Calculated properties

- Ga2BNAs2 [Cm]: r2SCAN+D3(BJ)-ATM density of states within about 0.4 eV of the Fermi level 0.076 states/eV per atom
- Sc3AgGa2 [P4/mmm]: r2SCAN volume 19.1 Å³/atom
- Ir₃Cu [P4/mmm]: BEEF-vdW (remark: without LO-TO splitting) highest zone-center phonon frequency 224 cm-1
- Hf₄RuCo [I422]: optB88-vdW formation energy -0.38 eV/atom
- r-boron nitride [R3m], +2% [11-20] uniaxial strain: rev-vdW-DF2 (remark: doubtful: two programs disagree under rev-vdW-DF2) lattice thermal conductivity along the c axis at 300 K 9.581 W/(m K); vs expt.: unstrained BN (hexagonal (α-BN), P63/mmc): thermal conductivity 2.9 W/(m K) (along c)
- In3GaSe6 [R3]: HSE06 volume 24.6 Å³/atom
- CdZn2PBr3 [Pm]: PBEsol (remark: without LO-TO splitting) highest zone-center phonon frequency 393 cm-1
- Ca₂MgPd₂ [Immm]: mBEEF density of states within about 0.2 eV of the Fermi level 0.402 states/eV per atom
- NbWV₂Ge₂ [P4mm]: PBEsol density of states within about 0.2 eV of the Fermi level 0.725 states/eV per atom
- Si5GeSn4 [I-4m2], at 4 GPa: PBEsol computed smallest direct gap 0.156 eV
- 2H-SiC [P63mc], -4.5% uniaxial strain along [0001], other dimensions held: TASK computed smallest direct gap 4.781 eV; vs expt.: unstrained SiC (3C, F-43m): smallest direct gap 6.0 eV (298 K)
- LiAgSO₄ [I-4]: PBEsol+D3 volume 13.7 Å³/atom